Simulation summary

SnTi3O8 (P2) was studied in Boltzmann equation in r2SCAN, where its share of the lattice thermal conductivity that is tunnelling between modes at 300 K by the Boltzmann equation in r2SCAN equals 7.67 %, its ratio of the best direction's lattice thermal conductivity to the worst's at 300 K by the Boltzmann equation in r2SCAN equals 1.69, its lattice thermal conductivity in its worst direction at 300 K by the Boltzmann equation in r2SCAN equals 5.66 W/(m K), its mean width of the phonons, as a share of their frequency, at 300 K by the Boltzmann equation in r2SCAN equals 2.16 %, its mean lattice thermal conductivity at 300 K by the Boltzmann equation in r2SCAN equals 7.79 W/(m K) and its mean lattice thermal conductivity in r2SCAN at 300 K in grains of 20 nm equals 3.53 W/(m K).
Within r2SCAN+rVV10, K2BaBi3O9 (P-3m1) is found to have an energy of formation of -1.60 eV per atom.
A (001)-oriented surface of SiTeS (C2/m) was studied in r²SCAN, where its surface energy equals 0.04 J/m².
Within r2SCAN, of the electrons alone, at long wavelengths, Al2Ge2O7 (C2/c) is found to have a birefringence of 0.022 and a refractive index of 1.721.
Pd3Sc2Si2 (Pbam) was studied in r²SCAN, where its energy of formation equals -0.98 eV per atom.
Within r²SCAN, the (110) surface of TiTa3B4 (Pmm2) is found to have a surface energy of 3.43 J/m².
Within r²SCAN, a (110)-oriented surface of Hg2Sr3 (P4/mbm) is found to have a surface energy of 0.51 J/m².
calcite-type VBO3 (R-3c) was studied in Boltzmann equation in r2SCAN+U, where its share of the lattice thermal conductivity that is tunnelling between modes at 300 K by the Boltzmann equation in r2SCAN+U equals 1.00 % and its mean width of the phonons, as a share of their frequency, at 300 K by the Boltzmann equation in r2SCAN+U equals 0.60 %.
A (11-1)-oriented surface of FeSiB (C2/m) was studied in r²SCAN, where its surface energy equals 1.80 J/m².
Within Boltzmann equation in the hybrid HSE06, Nb8SrO14 (Pbam) (temperature: 300) is found to have a mean lattice thermal conductivity at 300 K by the Boltzmann equation in HSE06 of 3.75 W/(m K), a lattice thermal conductivity in its worst direction at 300 K by the Boltzmann equation in HSE06 of 2.81 W/(m K), a ratio of the best direction's lattice thermal conductivity to the worst's at 300 K by the Boltzmann equation in HSE06 of 1.83, a mean width of the phonons, as a share of their frequency, at 300 K by the Boltzmann equation in HSE06 of 1.69 % and a share of the lattice thermal conductivity that is tunnelling between modes at 300 K by the Boltzmann equation in HSE06 of 14.65 %.
Within Boltzmann equation in r2SCAN, ZnAl2S4 (Fd-3m) is found to have a share of the lattice thermal conductivity that is tunnelling between modes at 300 K by the Boltzmann equation in r2SCAN of 4.75 %, a ratio of the best direction's lattice thermal conductivity to the worst's at 300 K by the Boltzmann equation in r2SCAN of 1.00, a lattice thermal conductivity in its worst direction at 300 K by the Boltzmann equation in r2SCAN of 11.79 W/(m K), a mean width of the phonons, as a share of their frequency, at 300 K by the Boltzmann equation in r2SCAN of 1.41 %, a mean lattice thermal conductivity at 300 K by the Boltzmann equation in r2SCAN of 11.79 W/(m K) and a mean lattice thermal conductivity in r2SCAN at 300 K in grains of 20 nm of 3.35 W/(m K).
Within Boltzmann equation in r2SCAN, GaAgSeS (Cc) is found to have a share of the lattice thermal conductivity that is tunnelling between modes at 300 K by the Boltzmann equation in r2SCAN of 15.62 %, a ratio of the best direction's lattice thermal conductivity to the worst's at 300 K by the Boltzmann equation in r2SCAN of 1.18, a lattice thermal conductivity in its worst direction at 300 K by the Boltzmann equation in r2SCAN of 0.69 W/(m K), a mean width of the phonons, as a share of their frequency, at 300 K by the Boltzmann equation in r2SCAN of 4.19 % and a mean lattice thermal conductivity at 300 K by the Boltzmann equation in r2SCAN of 0.73 W/(m K).
α-NbO2 (I41/a) was studied in r²SCAN, where its net moment equals 0.00 μB per atom.
InNb2C MAX phase (P63/mmc) was studied in r²SCAN, where its spin polarisation of the current, negative for the minority spin equals 0.00 %, its lowest plasma frequency of any direction equals 3.04 eV, its highest plasma frequency of any direction equals 4.66 eV, its resistivity times mean free path equals 15.0 10⁻¹⁶ Ω m², its resistivity times mean free path, along the best axis equals 12.7 10⁻¹⁶ Ω m² and its resistivity times mean free path, along the worst axis equals 23.7 10⁻¹⁶ Ω m².
Within r²SCAN, the (321) surface of MnFe3 (Pm-3n) is found to have a work function of 4.16 eV.
Within r2SCAN+rVV10, BeSnSb2 (I-42d) is found to have a volume of 27.8 Å³ per atom.